First-principles data

r²SCAN predicts that an O atom (bonded to 1 Ga and 3 Zn; 3.69 Å from the defect) at interstitial H (charge +1; as a hydroxyl; nearest metals Zn at 2.2 Å, Ga at 2.4 Å, In at 2.7 Å, Ga at 2.8 Å and In at 2.9 Å) in amorphous InGaZnO4 (a-InGaZnO4) (remark: such values missed their lab check; a learned potential made the glass) has a ¹⁷O quadrupole coupling constant (C_Q) of -1.44 MHz and an electric field gradient asymmetry parameter of 0.45.

r2SCAN+rVV10 predicts that a surface C atom (bonded to 3 H, and to O of the adsorbate; 1.3 Å below the adsorbate-free surface's top heavy atom) beside reacted O2 (turned into CH3O2 (with CH3 from the slab, on Si)) on α-cristobalite SiO2(101) with 2.4 OSiMe3 and 2.4 OH per nm² (coverage 0.61 per nm²) (remark: one of several forms of this termination; other products may be lower) has a bonded C–H distance of 1.09 angstrom and a substrate–adsorbate bond distance d(C–O) of 1.42 angstrom.

PBEsol on r2SCAN+rVV10 geometries gives an unsupported 8-cation-layer HfO2 (110) slab cleaved from the monoclinic P21/c phase (with 3 H2O taken up on each face per 38 Å² cell) (remark: the same calculation in r2SCAN+rVV10 missed its lab check) an E_surf (mean of both faces, relative to the crystal and free H2O at 0 K) of -0.4 J m⁻² and an E_ads per H2O on the clean slab (negative if exothermic) of -1.500 eV.